Calculated properties

compound, symmetry, case, theory, remark, result, measured
tetragonal BaTiO3, P4mm, Pd on Ti's site, DD-RSH-CAM, the perfect host is probably unstable at 0 K; less sure for a partly filled d or f shell; a lower state may be missing, transition level above valence band (-2/-3) 3.44 eV; transition level below conduction band (-2/-3) 0.87 eV, -
cubic zinc selenide, -, Zn-site C, G0W0@r2SCAN + r2SCAN relaxation energies, a charge may not be stable; the host's gap may be too narrow; not converged with the cell's size; not checked against measurements, transition level above valence band (+1/0) 1.44 eV; transition level above valence band (0/-1) 1.56 eV; transition level above valence band (-1/-2) 2.51 eV, -
ordered Mg₀.₂₅Zn₀.₇₅Se, P-43m, "Zn-site Mo, atomically ordered alloy", HSE06, less sure for a partly filled d or f shell; a charge may not be stable; the host's gap may be too narrow, transition level above valence band (0/-1) 2.53 eV; transition level below conduction band (0/-1) 0.11 eV, -
zinc-blende indium phosphide, F-43m, "In-site Cr, most stable geometry for each charge state", DD-r2SCAN, -, transition level above valence band (0/-1) 0.94 eV; pressure coefficient of the transition level's height above the valence band (0/-1) 20 meV/GPa; pressure coefficient of the transition level's depth below the conduction band (0/-1) 68 meV/GPa, "InP (F-43m): defect level above the valence band 0.96 eV (for Cr, deep acceptor)"
CuAu-I ordered InGaAs2, P-4m2, "Rh on Ga's site, net spin 1 μB at charge +1 and 2 μB at charge 0", r2SCAN, the spin is unsure; this method missed its lab check, transition level above valence band (+1/0) 0.20 eV; transition level below conduction band (+1/0) 0.10 eV, -
h-boron nitride, -, "B-site C, net spin moment: 0 μB for charge +1, 1 μB for charge 0", HSE06, -, transition level above valence band (+1/0) 3.62 eV; transition level below conduction band (+1/0) 1.92 eV, -
"1T-ZrSe₂ (monolayer, free-standing), defect: Pd adatom", -, -, dielectric-dependent range-separated hybrid r2SCAN, one charge is never the lowest in HSE06 (negative U); its spin or shape changed in this method; such values missed their lab check, transition level above valence band (+2/+1) 0.11 eV; transition level below conduction band (+2/+1) 1.71 eV; transition level relative to the vacuum level (+2/+1) -6.38 eV, -
"an extra Sn atom in hydrogenated amorphous silicon, with 10% H", -, mean over cells' lowest sites, HSE06 on r2SCAN geometries, "not checked against measurements; a learned potential made the glass; a charge between them is left out, as it didn't stay on the guest", transition level above valence band (+2/0) 0.43 eV, -